DFT results

CdY in No. 221; PET-MAD-S 1.6 (machine-learned potential); incompressibility: 65 GPa
Ta2W5 in No. 166; hybrid DFT (HSE06); incompressibility: 290 GPa
Y2SiGe in No. 38; MACE-MPA-0 (machine-learned potential); incompressibility: 78 GPa
V6CrRu in Cmmm; SevenNet-l3i5 (machine-learned potential); incompressibility: 203 GPa
CuS in No. 15; PET-MAD-S 1.6 (machine-learned potential); incompressibility: 60 GPa
CoAu7 in No. 225; DFT (r2SCAN) (remark: not the ground state); incompressibility: 153 GPa
AgInSiSe4 in No. 82; DFT (r2SCAN); incompressibility: 34 GPa
CaGa2Sb in No. 123; hybrid DFT (HSE06); incompressibility: 43 GPa